DFT results

Ni2Si (Pnma, #62), interstitial boron diffusion by RPBE on rescaled r²SCAN geometries (remark: not checked against measurements; reaching this path from the most stable site may cost more) => migration barrier for diffusion along [010] (without zero-point energy) 0.39 eV, migration barrier for diffusion along [010] (with zero-point energy from r2SCAN) 0.36 eV
the reaction Al(acac)(CH3)2* → Al(CH3)2* + acac* on Al/Cu-terminated θ-CuAl2(101), acac: acetylacetonate by RPBE//rev-vdW-DF2 (remark: this method puts whole depositions too far uphill) => reaction energy (each species adsorbed separately) -0.22 eV
CoSi (P2_13, #198), B20 structure, relaxed shear on (001) along [110] by RPBE (remark: the same calculation in r2SCAN missed its lab check) => ideal shear strength (first peak of the true stress) 19.8 GPa
amorphous 2:1:3 indium-gallium-zinc oxide, Ga atom (bonded to 4 O; to 5 O without the defect; 2.34 Å from the defect) at an O vacancy holding one H (charge +1; as H on metal; the missing O was bonded to 1 In, 1 Ga and 2 Zn; nearest metals Zn at 1.8 Å, Zn at 1.9 Å, In at 2.2 Å, Ga at 2.3 Å and Zn at 3.4 Å) by HSE06 on r²SCAN geometries (remark: such values missed their lab check; a learned potential made the glass) => quadrupole coupling C_Q of ⁷¹Ga -19.6 MHz